{"compound": "amorphous InGaZnO_x (In/Ga/Zn molar ratio 3/2/1)", "system": "In atom (neighbours O at 2.09, 2.10, 2.13, 2.15, 2.42 and 2.51 Å; nearest metal Ga at 3.09 Å; 2.32 Å from the defect) at an O vacancy (charge +1; the missing O was bonded to 2 In and 2 Ga; nearest metals In at 2.1 Å, Ga at 2.3 Å, In at 2.3 Å, Ga at 2.4 Å and In at 3.0 Å)", "method": "LAK on r2SCAN geometries", "remark": "not checked against measurements; a learned potential made the glass; it may ionize in a larger cell; the isotropic part lacks core polarization; this form is never the stable one in HSE06", "isotropic hyperfine interaction with the indium-115 nucleus [MHz]": 126, "¹¹⁵In A-tensor principal value (smallest by absolute value) [MHz]": 125, "principal ¹¹⁵In hyperfine coupling constant of intermediate magnitude [MHz]": 126, "largest-magnitude eigenvalue of the In-115 hyperfine matrix [MHz]": 128}
{"compound": "diamond cubic Si", "space_group": "Fd-3m, No. 227", "system": "zinc interstitial migration, path: the lowest for long-range travel, charge 0", "method": "DFT-PBEsol", "barrier height for migration [eV]": 0.85}
{"compound": "HCOOH/α-cristobalite SiO2(101) with 4.9 Si–CH3 nm⁻²", "system": "coverage 0.61 per nm², intact", "method": "r2SCAN+rVV10", "sum of the net atomic Bader charges over the adsorbate [e]": -0.03, "adsorption-induced vacuum level shift [eV]": 0.09}
{"compound": "W(110) (clean surface)", "system": "reaction Hacac → C5H7O2* + H* (by C-H scission; Hacac = acetylacetone (enol)), 1.13 nm² cell", "method": "optB88-vdW//r2SCAN+rVV10", "remark": "r2SCAN+rVV10 missed its lab check on barriers", "activation energy from the adsorbed state [eV]": 0.21, "TS energy relative to separated reactants [eV]": -2.21}
{"compound": "wurtzite AlN with B on 25% of the cation sites, with the dopants confined to every second basal plane", "system": "stress-free, Al36B12N48 cell, lowest unconstrained path found for polarization reversal in 48 formula units", "method": "DFT (LDA)", "remark": "not checked against measurements", "transition-state energy for polarization switching, relative to the initial polar state [meV per formula unit]": 87.4}
{"compound": "decomposition of adsorbed Al(acac)(N(CH3)2)2 to adsorbed Al(N(CH3)2)2 and adsorbed acetylacetonate on the Al/Ni-terminated (110) surface of NiAl", "system": "acac: acetylacetonate", "method": "r2SCAN+rVV10//rev-vdW-DF2", "remark": "the same calculation in rev-vdW-DF2 missed its lab check; the saddle has no imaginary mode on a rigid slab; the barrier may be too low, as DFT didn't follow the whole path; the saddle is mainly another motion than the bond's breaking", "transition-state energy relative to the adsorbed reactant [eV]": 1.27, "apparent activation energy relative to the gas-phase reactant [eV]": -0.98}
{"compound": "Cu2O(100) with bridging OH at an areal density of 5.6/nm², standing in for copper's native oxide", "system": "reaction O-H* + HfCl4 → O-HfCl3* + HCl at a full inhibitor layer of (dimethylamino)trimethylsilane (bound by SiMe3(NMe2) + H* → SiC3H9* + C2H7N; 2.8 per nm²), 1.43 nm² cell, gas at 10 Pa", "method": "transition-state theory on r2SCAN+rVV10", "remark": "not checked against measurements; from a constrained structure, not a true saddle; the products lie above the transition state; the separated products may be too high; with estimated vibrations", "log10(r_net / s⁻¹) per site at 150 °C, competing reactions neglected": -15.3, "log10(r_net / s⁻¹) per site at 250 °C, competing reactions neglected": -12.1, "log10(r_net / s⁻¹) per site at 350 °C, competing reactions neglected": -9.8}
{"compound": "CH3CC* → CH3C* + C* on Al-terminated γ-TiAl(110)", "method": "rev-vdW-DF2", "remark": "not checked against measurements", "energy change of the surface reaction, each species adsorbed on its own [eV]": 0.10}